## W2MoTaS8 (space group No. 187)
PBE+D3(BJ) results
E_form: -1.02 eV/atom